Simulation summary

Task: estimate the a learned potential, harmonic, on a structure that the potential relaxed and DFT didn't result for KSbTeSe in P21/m.
Answer: lowest optical phonon at Γ (negative if imaginary) by a learned potential 16 cm⁻¹, highest phonon at Γ without the LO shift by a learned potential 250 cm⁻¹, lowest phonon among the waves that double the cell (negative if imaginary) by a learned potential 9 cm⁻¹, most imaginary phonon (negative, or 0 if there is none) by a learned potential 0 cm⁻¹, top of the phonon spectrum by a learned potential 251 cm⁻¹ and mean phonon frequency by a learned potential 110 cm⁻¹

Q: What does PET-MAD, harmonic, on a structure that the potential relaxed and DFT didn't give for Ca2ZrO3 in Pm?
A: The lowest optical phonon at Γ (negative if imaginary) by a learned potential is 23 cm⁻¹, the highest phonon at Γ without the LO shift by a learned potential is 682 cm⁻¹, the lowest phonon among the waves that double the cell (negative if imaginary) by a learned potential is 11 cm⁻¹, the most imaginary phonon (negative, or 0 if there is none) by a learned potential is 0 cm⁻¹, the top of the phonon spectrum by a learned potential is 688 cm⁻¹ and the mean phonon frequency by a learned potential is 291 cm⁻¹.

Task: estimate the PET-MAD, harmonic, on a structure that the potential relaxed and DFT didn't result for ordered In$_{0.5}$Ga$_{1.5}$S$_3$ in Pnma.
Answer: lowest optical phonon at Γ (negative if imaginary) by a learned potential -32 cm⁻¹, highest phonon at Γ without the LO shift by a learned potential 423 cm⁻¹, lowest phonon among the waves that double the cell (negative if imaginary) by a learned potential -32 cm⁻¹, most imaginary phonon (negative, or 0 if there is none) by a learned potential -32 cm⁻¹ and top of the phonon spectrum by a learned potential 423 cm⁻¹

Q: What does PET-MAD, harmonic, on a structure that the potential relaxed and DFT didn't give for Au$_4$S in P$\bar{4}$3m?
A: The lowest optical phonon at Γ (negative if imaginary) by a learned potential is -13 cm⁻¹, the highest phonon at Γ without the LO shift by a learned potential is 325 cm⁻¹, the lowest phonon among the waves that double the cell (negative if imaginary) by a learned potential is -8 cm⁻¹, the most imaginary phonon (negative, or 0 if there is none) by a learned potential is -13 cm⁻¹ and the top of the phonon spectrum by a learned potential is 336 cm⁻¹.

Task: estimate the PET-MAD, harmonic, on a structure that the potential relaxed and DFT didn't result for Ca$_4$HfAs$_4$ in P$\bar{4}$3n.
Answer: lowest optical phonon at Γ (negative if imaginary) by a learned potential 50 cm⁻¹, highest phonon at Γ without the LO shift by a learned potential 265 cm⁻¹, lowest phonon among the waves that double the cell (negative if imaginary) by a learned potential 42 cm⁻¹, most imaginary phonon (negative, or 0 if there is none) by a learned potential 0 cm⁻¹, top of the phonon spectrum by a learned potential 272 cm⁻¹ and mean phonon frequency by a learned potential 145 cm⁻¹

Q: What does PET-OMat, harmonic, on a structure that the potential relaxed and DFT didn't give for YCoMnO$_5$ in C2/c?
A: The lowest optical phonon at Γ (negative if imaginary) by a learned potential is 65 cm⁻¹, the highest phonon at Γ without the LO shift by a learned potential is 692 cm⁻¹, the lowest phonon among the waves that double the cell (negative if imaginary) by a learned potential is 56 cm⁻¹, the most imaginary phonon (negative, or 0 if there is none) by a learned potential is 0 cm⁻¹, the top of the phonon spectrum by a learned potential is 693 cm⁻¹ and the mean phonon frequency by a learned potential is 389 cm⁻¹.

Q: What does PET-MAD, harmonic, on a structure that the potential relaxed and DFT didn't give for SrSnO$_2$ in Pbca?
A: The lowest optical phonon at Γ (negative if imaginary) by a learned potential is 25 cm⁻¹, the highest phonon at Γ without the LO shift by a learned potential is 619 cm⁻¹, the lowest phonon among the waves that double the cell (negative if imaginary) by a learned potential is 16 cm⁻¹, the most imaginary phonon (negative, or 0 if there is none) by a learned potential is 0 cm⁻¹, the top of the phonon spectrum by a learned potential is 624 cm⁻¹ and the mean phonon frequency by a learned potential is 254 cm⁻¹.

Task: estimate the PET-MAD, harmonic, on a structure that the potential relaxed and DFT didn't result for BiAsS3 in Pnma.
Answer: lowest optical phonon at Γ (negative if imaginary) by a learned potential -18 cm⁻¹, highest phonon at Γ without the LO shift by a learned potential 362 cm⁻¹, lowest phonon among the waves that double the cell (negative if imaginary) by a learned potential 18 cm⁻¹, most imaginary phonon (negative, or 0 if there is none) by a learned potential -18 cm⁻¹ and top of the phonon spectrum by a learned potential 369 cm⁻¹

Q: What does PET-MAD, harmonic, on a structure that the potential relaxed and DFT didn't give for La2MgPtSe5 in Pnma?
A: The lowest optical phonon at Γ (negative if imaginary) by a learned potential is 24 cm⁻¹, the highest phonon at Γ without the LO shift by a learned potential is 256 cm⁻¹, the lowest phonon among the waves that double the cell (negative if imaginary) by a learned potential is 14 cm⁻¹, the most imaginary phonon (negative, or 0 if there is none) by a learned potential is 0 cm⁻¹, the top of the phonon spectrum by a learned potential is 258 cm⁻¹ and the mean phonon frequency by a learned potential is 131 cm⁻¹.

Task: estimate the PET-OMat, harmonic, on a structure that the potential relaxed and DFT didn't result for MnInAl2 in P4/nmm.
Answer: lowest optical phonon at Γ (negative if imaginary) by a learned potential 3 cm⁻¹, highest phonon at Γ without the LO shift by a learned potential 377 cm⁻¹, lowest phonon among the waves that double the cell (negative if imaginary) by a learned potential 1 cm⁻¹, most imaginary phonon (negative, or 0 if there is none) by a learned potential 0 cm⁻¹, top of the phonon spectrum by a learned potential 404 cm⁻¹ and mean phonon frequency by a learned potential 196 cm⁻¹

Task: estimate the PET-MAD, harmonic, on a structure that the potential relaxed and DFT didn't result for La$_2$Mg$_3$N$_4$ in P6$_3$/mmc.
Answer: lowest optical phonon at Γ (negative if imaginary) by a learned potential 44 cm⁻¹, highest phonon at Γ without the LO shift by a learned potential 674 cm⁻¹, lowest phonon among the waves that double the cell (negative if imaginary) by a learned potential 27 cm⁻¹, most imaginary phonon (negative, or 0 if there is none) by a learned potential 0 cm⁻¹, top of the phonon spectrum by a learned potential 674 cm⁻¹ and mean phonon frequency by a learned potential 292 cm⁻¹

Q: What does PET-MAD, harmonic, on a structure that the potential relaxed and DFT didn't give for Rh$_2$Al$_2$Bi in P$\bar{3}$m1?
A: The lowest optical phonon at Γ (negative if imaginary) by a learned potential is 4 cm⁻¹, the highest phonon at Γ without the LO shift by a learned potential is 350 cm⁻¹, the lowest phonon among the waves that double the cell (negative if imaginary) by a learned potential is 2 cm⁻¹, the most imaginary phonon (negative, or 0 if there is none) by a learned potential is 0 cm⁻¹, the top of the phonon spectrum by a learned potential is 402 cm⁻¹ and the mean phonon frequency by a learned potential is 197 cm⁻¹.